Relaxed structures from a DFT study of the ligand transfer F* + AlCl(CH3)2 → Cl* + AlF(CH3)2, which hands Cl to a top Hf atom (originally bonded to 6 F) on HfF4(-111)

They can include metastable forms and reference structures, such as a clean host or a free molecule. Learned potentials proposed many of the starting structures, and made any amorphous part.

A slab (AlC2ClF156H6Hf39), relaxed in r2SCAN+rVV10 with the first 69 atoms held:
205
Lattice="12.5099 0 0 -5.5877 14.193 0 0 0 32.5" pbc="T T F"
F 2.806 2.562 6
F 9.289 7.303 6.003
F 3.25 12.025 6.001
F 7.399 2.317 6.46
F 1.357 7.042 6.458
F 7.832 11.774 6.458
F 9.179 4.508 6.99
F 3.135 9.234 7.002
F -2.896 13.965 7
Hf 2.873 1.562 7.592
Hf 9.352 6.297 7.591
Hf 3.318 11.026 7.593
F 4.962 1.694 7.654
F -1.068 6.424 7.657
F 5.406 11.157 7.656
F 10.967 2.08 7.878
F 4.935 6.812 7.878
F -1.099 11.543 7.879
F 0.926 1.595 8.066
F 7.404 6.326 8.066
F 1.37 11.058 8.068
Hf 6.797 2.468 8.224
Hf 0.766 7.2 8.225
Hf 7.242 11.93 8.226
F 5.95 4.295 8.403
F -0.084 9.026 8.404
F 6.392 13.757 8.407
F 2.838 3.26 8.813
F 9.318 7.992 8.816
F 3.283 12.723 8.813
F 7.476 0.687 8.967
F 1.449 5.42 8.967
F 7.925 10.15 8.967
F 8.323 3.148 9.326
F 2.291 7.88 9.329
F -3.742 12.61 9.329
F 3.163 0.768 9.55
Hf 11.789 1.54 9.489
F 9.638 5.498 9.549
Hf 5.758 6.271 9.489
Hf -0.275 11.001 9.49
F 3.607 10.232 9.551
F 9.937 0.584 9.859
F 3.909 5.311 9.859
F -2.126 10.045 9.86
F 5.786 2.323 10.029
F 0.604 3.093 10.028
F -0.245 7.053 10.029
F 7.082 7.824 10.027
F 6.231 11.78 10.029
F 1.05 12.554 10.03
F 10.603 3.17 10.136
F 4.571 7.9 10.135
F -1.461 12.632 10.136
F 0.861 0.434 10.394
F 7.336 5.162 10.395
F 1.303 9.893 10.395
Hf 2.266 4.192 10.596
Hf 8.743 8.924 10.597
Hf 2.71 13.655 10.597
F 3.833 2.986 11.087
Hf 9.09 4.203 11.057
F -2.197 7.72 11.088
Hf 3.058 8.934 11.057
F 4.281 12.452 11.087
Hf -2.975 13.665 11.057
F 6.87 0.623 11.476
F 0.838 5.354 11.476
F 7.316 10.086 11.477
F 11.557 1.494 11.615
F 5.511 6.223 11.617
F -0.537 10.933 11.614
F 4.396 0.506 11.702
F -1.628 5.23 11.692
F 4.837 9.962 11.697
F 7.5 3.021 11.783
F 1.46 7.757 11.785
F -4.568 12.488 11.789
Hf 5.534 2.197 12.035
Hf -0.499 6.921 12.043
Hf 5.976 11.647 12.049
F 9.235 0.405 12.228
F 3.2 5.136 12.242
F -2.843 9.86 12.248
F 1.707 3.055 12.309
F 8.181 7.78 12.293
F 2.156 12.508 12.307
F 9.875 3.015 12.577
F 8.553 5.349 12.644
F 3.833 7.742 12.581
F -2.198 12.47 12.582
F 2.083 0.622 12.653
F 2.518 10.056 12.671
F 5.467 4.086 12.846
F 5.913 13.547 12.848
F -0.576 8.81 12.875
Hf 10.638 1.266 13.437
F 3.927 2.252 13.438
F -2.104 6.958 13.414
F 4.365 11.705 13.426
Hf 4.605 6.011 13.456
Hf -1.441 10.72 13.462
F 0.125 1.566 13.849
F 6.297 1.563 13.798
F 0.283 6.317 13.825
F 6.595 6.293 13.837
F 0.547 11.017 13.821
F 6.728 10.985 13.815
Hf 2.063 2.113 14.173
Hf 8.535 6.854 14.169
Hf 2.494 11.542 14.188
F 8.713 1.531 14.288
F 2.693 6.264 14.332
F -3.357 11.007 14.333
F 7.895 8.778 14.522
F 1.816 13.476 14.549
F 1.416 4.034 14.551
F 10.738 2.78 14.919
F 4.708 7.534 14.938
F -1.325 12.259 14.926
F 2.646 0.245 15.014
F 9.172 4.97 14.981
F 3.186 9.698 15.032
F 10.789 0.142 15.148
F 4.747 4.848 15.16
F -1.342 9.589 15.199
Hf 7.21 1.134 15.615
Hf 1.19 5.875 15.655
F -2.568 7.26 15.709
Hf 7.66 10.619 15.669
F 3.879 12 15.725
F 5.283 0.21 15.752
F 3.445 2.511 15.763
F -0.714 4.906 15.762
F 5.81 9.631 15.886
F 1.009 2.099 16.042
F 7.519 6.816 16
F 1.45 11.464 15.995
F 6.496 12.244 15.995
F 6.023 2.722 16.069
F -0.035 7.423 16.137
F 8.732 0.083 16.406
F 8.595 2.594 16.517
Hf 10.101 3.952 16.493
F 2.717 4.789 16.459
F -3.41 9.455 16.509
Hf -1.952 13.424 16.512
F 2.543 7.345 16.563
Hf 4.1 8.669 16.588
F -3.43 12.056 16.552
Hf 4.422 3.838 17.096
Hf -1.666 8.529 17.147
Hf 4.823 13.305 17.064
F 6.16 4.886 17.34
F 12.19 0.16 17.365
F 11.4 2.563 17.401
F 8.605 4.957 17.45
F 5.305 7.197 17.388
F 0.091 9.615 17.362
F -0.68 12.05 17.411
F 2.103 0.248 17.501
F 2.618 9.755 17.522
F 6.853 0.809 17.599
F 0.833 5.496 17.637
F 7.367 10.533 17.701
Hf 0.766 1.792 18.026
Hf 7.282 6.532 18.047
F 2.879 12.323 18.035
F 2.536 2.706 18.11
F -1.652 4.843 18.149
F 9.171 7.375 18.07
Hf 1.2 11.258 18.075
F 4.359 0.139 18.165
F 4.884 9.448 18.275
F 5.352 11.883 18.327
F 10.024 0.27 18.533
F 5.183 2.539 18.557
F 3.984 4.912 18.595
F -0.807 7.271 18.649
F -2.072 9.695 18.589
F 6.936 8.315 18.967
F 0.353 3.466 19.271
F 0.759 13.016 19.293
Hf 5.913 0.815 19.463
Hf -0.146 5.504 19.483
Hf 6.409 10.344 19.54
F 7.234 5.664 19.707
F 1.163 10.385 19.733
F 0.705 0.764 19.754
F 7.266 12.238 19.809
F 7.455 1.518 20.27
F 1.393 6.127 20.356
F 4.913 10.567 20.654
F 4.68 0.824 20.884
F -1.363 5.303 20.9
H 4.873 14.022 20.946
Al -5.122 13.569 21.022
Cl 7.876 9.779 21.285
H -2.643 12.991 21.26
C 5.617 13.863 21.731
C -3.425 13.383 21.917
H 2.54 0.124 22.338
H 5.286 13.002 22.318
H 11.167 0.537 22.396
H -3.523 12.671 22.742

A slab (ClF155Hf39), relaxed in r2SCAN+rVV10 with the first 69 atoms held:
195
Lattice="12.5099 0 0 -5.5877 14.193 0 0 0 32.5" pbc="T T F"
F 2.806 2.562 6
F 9.289 7.303 6.003
F 3.25 12.025 6.001
F 7.399 2.317 6.46
F 1.357 7.042 6.458
F 7.832 11.774 6.458
F 9.179 4.508 6.99
F 3.135 9.234 7.002
F -2.896 13.965 7
Hf 2.873 1.562 7.592
Hf 9.352 6.297 7.591
Hf 3.318 11.026 7.593
F 4.962 1.694 7.654
F -1.068 6.424 7.657
F 5.406 11.157 7.656
F 10.967 2.08 7.878
F 4.935 6.812 7.878
F -1.099 11.543 7.879
F 0.926 1.595 8.066
F 7.404 6.326 8.066
F 1.37 11.058 8.068
Hf 6.797 2.468 8.224
Hf 0.766 7.2 8.225
Hf 7.242 11.93 8.226
F 5.95 4.295 8.403
F -0.084 9.026 8.404
F 6.392 13.757 8.407
F 2.838 3.26 8.813
F 9.318 7.992 8.816
F 3.283 12.723 8.813
F 7.476 0.687 8.967
F 1.449 5.42 8.967
F 7.925 10.15 8.967
F 8.323 3.148 9.326
F 2.291 7.88 9.329
F -3.742 12.61 9.329
F 3.163 0.768 9.55
Hf 11.789 1.54 9.489
F 9.638 5.498 9.549
Hf 5.758 6.271 9.489
Hf -0.275 11.001 9.49
F 3.607 10.232 9.551
F 9.937 0.584 9.859
F 3.909 5.311 9.859
F -2.126 10.045 9.86
F 5.786 2.323 10.029
F 0.604 3.093 10.028
F -0.245 7.053 10.029
F 7.082 7.824 10.027
F 6.231 11.78 10.029
F 1.05 12.554 10.03
F 10.603 3.17 10.136
F 4.571 7.9 10.135
F -1.461 12.632 10.136
F 0.861 0.434 10.394
F 7.336 5.162 10.395
F 1.303 9.893 10.395
Hf 2.266 4.192 10.596
Hf 8.743 8.924 10.597
Hf 2.71 13.655 10.597
F 3.833 2.986 11.087
Hf 9.09 4.203 11.057
F -2.197 7.72 11.088
Hf 3.058 8.934 11.057
F 4.281 12.452 11.087
Hf -2.975 13.665 11.057
F 6.87 0.623 11.476
F 0.838 5.354 11.476
F 7.316 10.086 11.477
F 11.543 1.486 11.617
F 5.512 6.22 11.616
F -0.522 10.949 11.617
F 4.4 0.501 11.7
F -1.634 5.233 11.698
F 4.845 9.964 11.7
F 7.5 3.022 11.783
F 1.466 7.754 11.785
F -4.567 12.487 11.784
Hf 5.532 2.192 12.04
Hf -0.5 6.923 12.04
Hf 5.977 11.654 12.041
F 9.229 0.402 12.241
F 3.198 5.131 12.238
F -2.836 9.863 12.241
F 1.705 3.046 12.297
F 8.183 7.777 12.297
F 2.151 12.508 12.296
F 9.874 3.012 12.585
F 3.84 7.743 12.583
F 2.523 10.079 12.649
F -2.194 12.473 12.584
F 2.078 0.616 12.651
F 8.556 5.345 12.651
F 5.467 4.085 12.849
F -0.566 8.815 12.852
F 5.91 13.547 12.852
F 3.925 2.247 13.425
F -2.107 6.976 13.425
F 4.37 11.708 13.425
Hf 10.634 1.263 13.454
Hf 4.603 5.993 13.451
Hf -1.431 10.724 13.453
F 0.117 1.551 13.843
F 6.302 1.584 13.817
F 0.269 6.312 13.816
F 6.595 6.281 13.842
F 0.562 11.013 13.842
F 6.75 11.048 13.817
Hf 2.056 2.11 14.176
Hf 8.534 6.84 14.176
Hf 2.501 11.573 14.176
F 8.718 1.539 14.318
F 2.686 6.268 14.314
F -3.347 10.999 14.318
F 1.406 4.041 14.516
F 7.887 8.773 14.517
F 1.85 13.505 14.514
F 10.744 2.778 14.941
F 4.71 7.509 14.936
F -1.322 12.24 14.938
F 2.69 0.234 14.992
F 9.17 4.965 14.994
F 3.131 9.696 14.99
F 10.75 0.112 15.169
F 4.718 4.842 15.165
F -1.317 9.574 15.167
Hf 7.216 1.142 15.64
Hf 1.185 5.873 15.637
Hf 7.661 10.603 15.64
F 3.466 2.507 15.738
F -2.568 7.239 15.739
F 3.91 11.968 15.739
F 5.326 0.175 15.772
F -0.706 4.908 15.773
F 5.768 9.638 15.759
F 1.033 2.089 16.009
F 7.511 6.821 16.009
F 1.477 11.554 16.008
F 6.02 2.728 16.103
F -0.013 7.458 16.099
F 6.464 12.188 16.105
F 8.697 0.012 16.448
F 2.669 4.747 16.447
F 8.614 2.585 16.546
Hf 10.109 3.959 16.519
F 2.58 7.317 16.54
Hf 4.075 8.691 16.511
F -3.365 9.48 16.455
F -3.455 12.045 16.546
Hf -1.96 13.419 16.515
Hf 4.384 3.822 17.117
Hf -1.647 8.553 17.116
Hf 4.826 13.284 17.119
F 12.145 0.202 17.346
F 6.112 4.937 17.34
F 0.085 9.665 17.336
F 11.395 2.603 17.438
F 5.36 7.336 17.432
F -0.674 12.064 17.434
F 2.101 0.236 17.464
F 8.583 4.97 17.467
F 2.551 9.701 17.467
F 6.876 0.884 17.636
F 0.847 5.614 17.632
F 7.306 10.331 17.634
F 4.371 0.18 18.136
Hf 0.787 1.805 18.064
F 2.608 2.709 18.082
F -1.655 4.91 18.143
Hf 7.263 6.539 18.062
F 9.084 7.444 18.085
F 4.826 9.65 18.125
Hf 1.229 11.269 18.061
F 3.048 12.176 18.084
F 9.976 0.247 18.56
F 5.187 2.583 18.623
F 3.946 4.971 18.564
F -0.843 7.313 18.619
F -2.075 9.705 18.564
F 5.619 12.037 18.621
F 0.423 3.587 19.218
F 6.889 8.319 19.214
F 0.856 13.047 19.215
Hf 5.892 0.827 19.475
Hf -0.126 5.563 19.475
Hf 6.334 10.289 19.475
F 0.743 0.931 19.72
F 7.215 5.659 19.715
F 1.174 10.397 19.718
F 1.368 6.3 20.342
F 7.384 1.536 20.366
Cl -4.393 11.205 20.63
F 5.049 10.02 20.815
F 4.649 0.622 20.872
F -1.353 5.373 20.886
